A Hf atom (in C7H11HfN; bonded to N and 5 C, and to 3 O of the surface) of the adsorbed product of the step O-H* + O-Hf(C5H5)(NMe2)2* → (O)2Hf(C5H5)(NMe2)* + HNMe2 (earlier: HfCp(NMe2)3 binds at O-H and loses NMe2 as HNMe2) on a-HfO2 functionalized with OH at 6.7 groups/nm² (coverage 0.84 per nm²) was studied in r2SCAN+rVV10 (remark: one small patch, and a learned potential made the glass; the product may have lower forms), where its bond length Hf-N equals 2.31 Å, its shortest bond length Hf-C equals 2.50 Å, its longest bond length Hf-C equals 2.55 Å, its shortest bond length Hf-O (to the surface) equals 1.92 Å, its longest bond length Hf-O (to the surface) equals 2.15 Å and its height above the adsorbate-free surface's top heavy atom equals -0.4 Å.